Relaxed structures from a DFT study of EtOH adsorbed on bare amorphous Al2O3

They can include metastable forms and reference structures, such as a clean host or a free molecule. Learned potentials proposed many of the starting structures, and made any amorphous part.

A slab (Al36C2H12O58), relaxed in r2SCAN+rVV10 with the first 52 atoms held:
108
Lattice="10.3634 0 0 -0.0736 10.699 0 0 0 31" pbc="T T F"
H 0.559 4.656 5
H 9.607 0.713 5.199
H 5.632 10.403 5.731
O 0.467 5.129 5.829
O 9.748 10.666 5.761
H 9.216 6.821 6.071
O 5.081 10.394 6.52
H 5.85 3.325 6.611
H 1.074 0.032 6.696
O 8.667 6.339 6.703
O 9.895 2.857 6.856
O 7.309 9.059 6.923
O 7.394 1.112 7.008
O 5.21 2.731 7.013
O 2.407 3.369 7.13
Al 9.449 4.684 7.081
Al 1.776 5.05 7.104
O 2.843 6.349 7.106
Al 8.641 10.293 7.097
O 1.708 0.529 7.281
Al 1.059 2.227 7.485
Al 5.694 1.061 7.626
O 7.882 4.029 7.639
O 9.609 8.793 7.656
Al 8.473 2.212 7.85
Al 5.698 9.097 7.78
Al 8.071 7.673 7.858
O 3.776 9.044 8.201
Al 3.864 3.176 8.336
O 0.419 4.942 8.326
O 9.387 0.712 8.424
Al 3.141 7.388 8.432
O 4.031 1.361 8.509
O 6.329 7.542 8.528
Al 2.936 10.63 8.5
O 5.972 10.427 8.972
Al 6.879 4.149 9.114
O 0.801 2.328 9.245
O 5.134 4.168 9.174
Al 10.305 8.272 9.16
O 1.593 7.613 9.329
O 9.011 7.104 9.36
O 7.605 2.534 9.503
O 2.728 4.054 9.619
Al 0.226 0.58 9.739
O 4.096 6.629 9.674
Al 0.954 4.024 9.782
O 1.936 10.629 9.955
O 7.274 5.504 10.122
Al 5.875 6.843 10.183
O 9.971 9.604 10.252
Al 4.009 4.947 10.604
Al 5.886 10.11 10.679
Al 8.947 6.035 10.779
Al 8.093 1.83 10.995
O 10.148 4.615 11.001
Al 1.829 7.178 11.053
O 6.29 8.394 11.148
O 9.776 1.369 11.179
O 7.246 0.371 11.476
O 0.104 7.343 11.496
O 4.394 10.536 11.55
O 2.459 5.628 11.614
O 5.209 5.947 11.646
O 4.566 3.484 11.709
Al 2.522 10.351 11.695
O 2.539 8.51 11.945
Al 10.088 9.018 11.928
O 2.341 1.486 12.227
O 7.578 2.802 12.412
Al 0.591 1.372 12.524
O 8.521 5.823 12.498
O 0.765 10.31 12.556
Al 3.493 2.628 12.834
Al 6.907 8.343 12.825
O 8.54 9.062 12.777
Al 5.92 3.272 12.854
Al 9.89 4.651 12.887
Al 7.789 10.63 13.139
O 0.002 2.881 13.197
Al 4.845 0.04 13.329
Al 2.388 5.383 13.375
Al 5.128 6.057 13.366
O 4.996 1.806 13.521
O 6.273 9.863 13.595
O 0.714 5.577 13.812
Al 2.683 8.364 13.769
Al 8.723 2.636 13.863
O 2.95 3.864 13.869
O 6.082 4.653 13.932
O 3.533 6.692 13.904
O 6.445 7.085 13.863
O 3.422 9.916 13.96
Al 7.736 5.75 14.145
O 8.67 0.976 14.184
O 8.698 4.236 14.435
O 1.191 8.114 14.565
Al 0.09 6.868 14.903
O 8.771 6.794 15.11
H 1.016 3.61 15.681
H 2.438 5.564 16.298
O 0.502 6.124 16.609
C 1.262 3.795 16.726
C 1.62 5.241 16.943
H 10.023 5.741 16.894
H 2.119 3.17 16.983
H 0.424 3.499 17.362
H 1.891 5.455 17.978

A slab (Al36C2H12O58), relaxed in r2SCAN+rVV10 with the first 52 atoms held:
108
Lattice="10.3634 0 0 -0.0736 10.699 0 0 0 31" pbc="T T F"
H 0.559 4.656 5
H 9.607 0.713 5.199
H 5.632 10.403 5.731
O 0.467 5.129 5.829
O 9.748 10.666 5.761
H 9.216 6.821 6.071
O 5.081 10.394 6.52
H 5.85 3.325 6.611
H 1.074 0.032 6.696
O 8.667 6.339 6.703
O 9.895 2.857 6.856
O 7.309 9.059 6.923
O 7.394 1.112 7.008
O 5.21 2.731 7.013
O 2.407 3.369 7.13
Al 9.449 4.684 7.081
Al 1.776 5.05 7.104
O 2.843 6.349 7.106
Al 8.641 10.293 7.097
O 1.708 0.529 7.281
Al 1.059 2.227 7.485
Al 5.694 1.061 7.626
O 7.882 4.029 7.639
O 9.609 8.793 7.656
Al 8.473 2.212 7.85
Al 5.698 9.097 7.78
Al 8.071 7.673 7.858
O 3.776 9.044 8.201
Al 3.864 3.176 8.336
O 0.419 4.942 8.326
O 9.387 0.712 8.424
Al 3.141 7.388 8.432
O 4.031 1.361 8.509
O 6.329 7.542 8.528
Al 2.936 10.63 8.5
O 5.972 10.427 8.972
Al 6.879 4.149 9.114
O 0.801 2.328 9.245
O 5.134 4.168 9.174
Al 10.305 8.272 9.16
O 1.593 7.613 9.329
O 9.011 7.104 9.36
O 7.605 2.534 9.503
O 2.728 4.054 9.619
Al 0.226 0.58 9.739
O 4.096 6.629 9.674
Al 0.954 4.024 9.782
O 1.936 10.629 9.955
O 7.274 5.504 10.122
Al 5.875 6.843 10.183
O 9.971 9.604 10.252
Al 4.009 4.947 10.604
Al 5.887 10.108 10.679
Al 8.946 6.034 10.778
Al 8.094 1.829 10.994
O 10.149 4.617 11
Al 1.83 7.176 11.053
O 6.291 8.393 11.148
O 9.777 1.368 11.179
O 7.248 0.369 11.474
O 0.106 7.344 11.496
O 4.396 10.535 11.55
O 2.461 5.629 11.618
O 5.209 5.949 11.648
O 4.567 3.486 11.71
Al 2.523 10.352 11.692
O 2.542 8.51 11.944
Al 10.089 9.018 11.927
O 2.343 1.484 12.226
O 7.577 2.8 12.41
Al 0.592 1.371 12.524
O 8.52 5.823 12.497
O 0.767 10.309 12.555
Al 3.493 2.628 12.834
Al 6.909 8.341 12.826
O 8.542 9.059 12.777
Al 5.921 3.273 12.854
Al 9.892 4.654 12.887
Al 7.792 10.629 13.136
O 0.005 2.883 13.191
Al 4.848 0.041 13.328
Al 2.387 5.381 13.381
Al 5.13 6.057 13.368
O 4.997 1.806 13.52
O 6.277 9.863 13.594
O 0.711 5.584 13.81
Al 2.688 8.366 13.765
Al 8.727 2.634 13.857
O 2.942 3.858 13.87
O 6.084 4.653 13.933
O 3.533 6.691 13.911
O 6.449 7.085 13.867
O 3.43 9.914 13.965
Al 7.742 5.75 14.147
O 8.679 0.974 14.178
O 8.698 4.231 14.432
O 1.202 8.124 14.574
Al 0.098 6.875 14.914
O 8.787 6.781 15.111
H 1.072 3.671 15.727
O 0.754 6.241 16.584
C 1.051 3.811 16.808
H 9.575 4.957 16.806
H 1.697 6.341 16.759
H 2.082 3.897 17.161
C 0.228 5.011 17.192
H 0.619 2.92 17.268
H 0.204 5.181 18.269

A slab (Al36C2H12O58), relaxed in r2SCAN+rVV10 with the first 52 atoms held:
108
Lattice="10.3634 0 0 -0.0736 10.699 0 0 0 31" pbc="T T F"
H 0.559 4.656 5
H 9.607 0.713 5.199
H 5.632 10.403 5.731
O 0.467 5.129 5.829
O 9.748 10.666 5.761
H 9.216 6.821 6.071
O 5.081 10.394 6.52
H 5.85 3.325 6.611
H 1.074 0.032 6.696
O 8.667 6.339 6.703
O 9.895 2.857 6.856
O 7.309 9.059 6.923
O 7.394 1.112 7.008
O 5.21 2.731 7.013
O 2.407 3.369 7.13
Al 9.449 4.684 7.081
Al 1.776 5.05 7.104
O 2.843 6.349 7.106
Al 8.641 10.293 7.097
O 1.708 0.529 7.281
Al 1.059 2.227 7.485
Al 5.694 1.061 7.626
O 7.882 4.029 7.639
O 9.609 8.793 7.656
Al 8.473 2.212 7.85
Al 5.698 9.097 7.78
Al 8.071 7.673 7.858
O 3.776 9.044 8.201
Al 3.864 3.176 8.336
O 0.419 4.942 8.326
O 9.387 0.712 8.424
Al 3.141 7.388 8.432
O 4.031 1.361 8.509
O 6.329 7.542 8.528
Al 2.936 10.63 8.5
O 5.972 10.427 8.972
Al 6.879 4.149 9.114
O 0.801 2.328 9.245
O 5.134 4.168 9.174
Al 10.305 8.272 9.16
O 1.593 7.613 9.329
O 9.011 7.104 9.36
O 7.605 2.534 9.503
O 2.728 4.054 9.619
Al 0.226 0.58 9.739
O 4.096 6.629 9.674
Al 0.954 4.024 9.782
O 1.936 10.629 9.955
O 7.274 5.504 10.122
Al 5.875 6.843 10.183
O 9.971 9.604 10.252
Al 4.009 4.947 10.604
Al 5.895 10.114 10.684
Al 8.926 6.023 10.762
Al 8.142 1.825 10.995
O 10.139 4.644 10.98
Al 1.865 7.193 11.061
O 6.311 8.394 11.146
O 9.81 1.318 11.247
O 7.254 0.377 11.471
O 2.465 5.629 11.622
O 5.213 5.954 11.643
O 0.151 7.377 11.558
Al 2.524 10.358 11.645
O 4.403 10.52 11.569
O 4.566 3.494 11.705
O 2.639 8.503 11.943
Al 10.087 9.051 11.907
O 2.364 1.475 12.142
O 7.569 2.813 12.389
O 8.535 5.868 12.496
O 0.839 10.248 12.518
Al 0.655 1.332 12.724
Al 3.48 2.613 12.796
Al 5.914 3.268 12.847
Al 6.919 8.35 12.827
O 8.558 9.079 12.799
Al 9.886 4.652 12.864
O 10.332 2.925 13.137
Al 7.784 10.653 13.136
Al 4.838 0.04 13.344
Al 2.393 5.365 13.385
Al 5.133 6.059 13.362
O 4.986 1.806 13.516
O 6.274 9.865 13.59
Al 8.713 2.661 13.836
O 2.909 3.825 13.849
O 0.709 5.604 13.794
Al 2.734 8.356 13.755
O 6.08 4.654 13.922
O 3.537 6.679 13.91
O 6.448 7.09 13.863
Al 7.728 5.751 14.147
O 3.429 9.924 14.054
O 8.636 1.008 14.192
O 8.69 4.259 14.413
H 1.806 0.254 14.649
O 1.248 1.052 14.558
Al 0.001 7.019 14.57
O 1.223 8.17 14.571
O 8.785 6.84 15.076
H 0.884 2.803 15.517
C 1.138 1.782 15.803
H 3.233 2.22 15.981
H 0.317 1.342 16.374
C 2.443 1.735 16.556
H 2.734 0.704 16.773
H 2.336 2.26 17.506

A slab (Al36C2H12O58), relaxed in r2SCAN+rVV10 with the first 52 atoms held:
108
Lattice="10.3634 0 0 -0.0736 10.699 0 0 0 31" pbc="T T F"
H 0.559 4.656 5
H 9.607 0.713 5.199
H 5.632 10.403 5.731
O 0.467 5.129 5.829
O 9.748 10.666 5.761
H 9.216 6.821 6.071
O 5.081 10.394 6.52
H 5.85 3.325 6.611
H 1.074 0.032 6.696
O 8.667 6.339 6.703
O 9.895 2.857 6.856
O 7.309 9.059 6.923
O 7.394 1.112 7.008
O 5.21 2.731 7.013
O 2.407 3.369 7.13
Al 9.449 4.684 7.081
Al 1.776 5.05 7.104
O 2.843 6.349 7.106
Al 8.641 10.293 7.097
O 1.708 0.529 7.281
Al 1.059 2.227 7.485
Al 5.694 1.061 7.626
O 7.882 4.029 7.639
O 9.609 8.793 7.656
Al 8.473 2.212 7.85
Al 5.698 9.097 7.78
Al 8.071 7.673 7.858
O 3.776 9.044 8.201
Al 3.864 3.176 8.336
O 0.419 4.942 8.326
O 9.387 0.712 8.424
Al 3.141 7.388 8.432
O 4.031 1.361 8.509
O 6.329 7.542 8.528
Al 2.936 10.63 8.5
O 5.972 10.427 8.972
Al 6.879 4.149 9.114
O 0.801 2.328 9.245
O 5.134 4.168 9.174
Al 10.305 8.272 9.16
O 1.593 7.613 9.329
O 9.011 7.104 9.36
O 7.605 2.534 9.503
O 2.728 4.054 9.619
Al 0.226 0.58 9.739
O 4.096 6.629 9.674
Al 0.954 4.024 9.782
O 1.936 10.629 9.955
O 7.274 5.504 10.122
Al 5.875 6.843 10.183
O 9.971 9.604 10.252
Al 4.009 4.947 10.604
Al 5.883 10.111 10.679
Al 8.946 6.034 10.778
Al 8.093 1.833 10.998
O 10.15 4.617 10.999
Al 1.825 7.176 11.055
O 6.287 8.396 11.148
O 9.775 1.367 11.18
O 7.242 0.376 11.478
O 0.099 7.343 11.497
O 2.459 5.627 11.613
O 5.212 5.944 11.643
O 4.391 10.534 11.55
O 4.561 3.485 11.713
Al 2.518 10.349 11.7
Al 10.083 9.02 11.926
O 2.527 8.508 11.954
O 2.336 1.484 12.231
O 7.577 2.806 12.415
Al 0.585 1.37 12.529
O 8.521 5.813 12.497
O 0.759 10.308 12.562
Al 3.487 2.627 12.838
Al 6.903 8.347 12.826
O 8.536 9.065 12.776
Al 5.917 3.272 12.855
Al 9.897 4.651 12.883
Al 7.787 10.634 13.14
O -0.002 2.885 13.193
Al 4.842 0.041 13.329
Al 2.393 5.383 13.375
Al 5.133 6.057 13.362
O 4.993 1.806 13.522
O 6.271 9.865 13.597
O 0.717 5.585 13.802
Al 2.682 8.363 13.779
Al 8.723 2.642 13.867
O 2.941 3.86 13.875
O 6.084 4.653 13.932
O 3.54 6.694 13.892
O 6.448 7.085 13.86
O 3.417 9.919 13.957
Al 7.738 5.752 14.14
O 8.673 0.98 14.18
O 8.703 4.239 14.451
O 1.216 8.097 14.619
Al 0.101 6.855 14.919
O 8.775 6.803 15.097
H 1.303 4.192 15.963
H 3.004 6.042 16.235
O 0.378 5.954 16.594
H 9.822 5.651 16.685
C 1.315 4.85 16.834
C 2.68 5.431 17.079
H 3.399 4.619 17.191
H 0.943 4.311 17.706
H 2.69 6.047 17.978

A slab (Al36C2H12O58), relaxed in r2SCAN+rVV10 with the first 52 atoms held:
108
Lattice="10.3634 0 0 -0.0736 10.699 0 0 0 31" pbc="T T F"
H 0.559 4.656 5
H 9.607 0.713 5.199
H 5.632 10.403 5.731
O 0.467 5.129 5.829
O 9.748 10.666 5.761
H 9.216 6.821 6.071
O 5.081 10.394 6.52
H 5.85 3.325 6.611
H 1.074 0.032 6.696
O 8.667 6.339 6.703
O 9.895 2.857 6.856
O 7.309 9.059 6.923
O 7.394 1.112 7.008
O 5.21 2.731 7.013
O 2.407 3.369 7.13
Al 9.449 4.684 7.081
Al 1.776 5.05 7.104
O 2.843 6.349 7.106
Al 8.641 10.293 7.097
O 1.708 0.529 7.281
Al 1.059 2.227 7.485
Al 5.694 1.061 7.626
O 7.882 4.029 7.639
O 9.609 8.793 7.656
Al 8.473 2.212 7.85
Al 5.698 9.097 7.78
Al 8.071 7.673 7.858
O 3.776 9.044 8.201
Al 3.864 3.176 8.336
O 0.419 4.942 8.326
O 9.387 0.712 8.424
Al 3.141 7.388 8.432
O 4.031 1.361 8.509
O 6.329 7.542 8.528
Al 2.936 10.63 8.5
O 5.972 10.427 8.972
Al 6.879 4.149 9.114
O 0.801 2.328 9.245
O 5.134 4.168 9.174
Al 10.305 8.272 9.16
O 1.593 7.613 9.329
O 9.011 7.104 9.36
O 7.605 2.534 9.503
O 2.728 4.054 9.619
Al 0.226 0.58 9.739
O 4.096 6.629 9.674
Al 0.954 4.024 9.782
O 1.936 10.629 9.955
O 7.274 5.504 10.122
Al 5.875 6.843 10.183
O 9.971 9.604 10.252
Al 4.009 4.947 10.604
Al 8.886 5.926 10.696
Al 5.909 10.153 10.662
Al 8.057 1.712 11.024
O 10.148 4.615 10.977
Al 1.934 7.293 11.098
O 6.308 8.419 11.124
O 9.802 1.373 11.166
O 7.279 0.258 11.401
O 2.496 5.703 11.618
O 5.234 5.958 11.614
O 4.472 10.636 11.58
O 4.608 3.52 11.706
Al 2.628 10.443 11.695
O 0.267 7.573 11.877
O 2.74 8.612 11.899
Al 10.066 9.277 11.963
O 2.405 1.596 12.147
Al 0.671 1.453 12.447
O 7.608 2.775 12.424
O 8.678 5.926 12.45
O 0.872 10.418 12.56
Al 6.987 8.605 12.745
Al 5.968 3.312 12.845
Al 3.547 2.684 12.858
Al 9.925 4.56 12.871
O 8.689 9.121 13.068
O -0.02 2.83 13.229
Al 5.205 6.191 13.312
Al 5.003 0.135 13.355
Al 2.458 5.447 13.402
O 5.043 1.898 13.563
O 0.744 5.567 13.677
O 6.589 7.2 13.705
Al 2.813 8.465 13.736
Al 0.026 7.172 13.781
O 6.388 9.94 13.784
Al 8.692 2.616 13.918
O 2.993 3.92 13.873
O 6.15 4.763 13.86
O 3.621 6.778 13.88
Al 7.748 5.775 14
O 3.538 10.016 13.954
O 8.71 4.295 14.326
O 1.254 8.177 14.381
Al 8.036 10.198 14.473
O 8.577 1.109 14.63
O 8.967 6.89 14.848
H 8.674 7.717 15.342
O 8.319 9.184 15.838
H 0.452 8.982 16.781
C 8.776 9.578 17.134
H 8.975 10.655 17.136
C 10.024 8.812 17.512
H 9.824 7.739 17.551
H 7.971 9.387 17.853
H 0.013 9.128 18.497

A slab (Al36C2H12O58), relaxed in r2SCAN+rVV10 with the first 52 atoms held:
108
Lattice="10.3634 0 0 -0.0736 10.699 0 0 0 31" pbc="T T F"
H 0.559 4.656 5
H 9.607 0.713 5.199
H 5.632 10.403 5.731
O 0.467 5.129 5.829
O 9.748 10.666 5.761
H 9.216 6.821 6.071
O 5.081 10.394 6.52
H 5.85 3.325 6.611
H 1.074 0.032 6.696
O 8.667 6.339 6.703
O 9.895 2.857 6.856
O 7.309 9.059 6.923
O 7.394 1.112 7.008
O 5.21 2.731 7.013
O 2.407 3.369 7.13
Al 9.449 4.684 7.081
Al 1.776 5.05 7.104
O 2.843 6.349 7.106
Al 8.641 10.293 7.097
O 1.708 0.529 7.281
Al 1.059 2.227 7.485
Al 5.694 1.061 7.626
O 7.882 4.029 7.639
O 9.609 8.793 7.656
Al 8.473 2.212 7.85
Al 5.698 9.097 7.78
Al 8.071 7.673 7.858
O 3.776 9.044 8.201
Al 3.864 3.176 8.336
O 0.419 4.942 8.326
O 9.387 0.712 8.424
Al 3.141 7.388 8.432
O 4.031 1.361 8.509
O 6.329 7.542 8.528
Al 2.936 10.63 8.5
O 5.972 10.427 8.972
Al 6.879 4.149 9.114
O 0.801 2.328 9.245
O 5.134 4.168 9.174
Al 10.305 8.272 9.16
O 1.593 7.613 9.329
O 9.011 7.104 9.36
O 7.605 2.534 9.503
O 2.728 4.054 9.619
Al 0.226 0.58 9.739
O 4.096 6.629 9.674
Al 0.954 4.024 9.782
O 1.936 10.629 9.955
O 7.274 5.504 10.122
Al 5.875 6.843 10.183
O 9.971 9.604 10.252
Al 4.009 4.947 10.604
Al 8.886 5.926 10.696
Al 5.909 10.153 10.662
Al 8.056 1.713 11.024
O 10.146 4.613 10.978
Al 1.933 7.293 11.097
O 6.308 8.42 11.124
O 9.802 1.373 11.166
O 7.278 0.259 11.402
O 2.495 5.702 11.618
O 5.234 5.958 11.614
O 4.471 10.636 11.58
O 4.607 3.52 11.706
Al 2.628 10.443 11.696
O 0.265 7.572 11.875
O 2.739 8.611 11.898
Al 10.066 9.276 11.963
O 2.403 1.596 12.147
Al 0.67 1.452 12.447
O 7.607 2.776 12.423
O 8.679 5.926 12.451
O 0.871 10.418 12.561
Al 6.986 8.605 12.745
Al 5.966 3.313 12.845
Al 3.546 2.684 12.857
Al 9.923 4.555 12.872
O 8.687 9.124 13.068
O 10.34 2.825 13.234
Al 5.206 6.19 13.312
Al 5.001 0.135 13.355
Al 2.458 5.446 13.402
O 5.043 1.898 13.562
O 0.744 5.562 13.675
O 6.59 7.2 13.705
Al 2.813 8.463 13.735
Al 0.023 7.166 13.776
O 6.384 9.938 13.784
Al 8.687 2.616 13.921
O 2.993 3.92 13.873
O 6.15 4.763 13.86
O 3.622 6.777 13.88
Al 7.749 5.776 14.002
O 3.534 10.017 13.951
O 8.709 4.296 14.327
O 1.255 8.167 14.377
Al 8.031 10.2 14.473
O 8.556 1.113 14.639
O 8.969 6.891 14.849
H 8.674 7.727 15.332
O 8.31 9.173 15.832
H 0.123 0.098 16.469
H 0.49 9.1 16.68
C 8.79 9.54 17.127
C 10.257 9.914 17.093
H 8.187 10.371 17.512
H 8.626 8.684 17.788
H 0.25 10.141 18.1
